DFT results

- diamond cubic Si (Fd-3m), interstitial Al, charge +2, spin 1/2, about Td symmetry, nucleus: Si with 4 Si at 2.35 to 2.36 Å, 4.73 Å from the atom with the most spin, mean of 4 alike: HSE (remark: the isotropic part lacks core polarization) isotropic ²⁹Si hyperfine coupling a -10.4 MHz, axial ²⁹Si hyperfine coupling b (A∥ = a + 2b) -0.21 MHz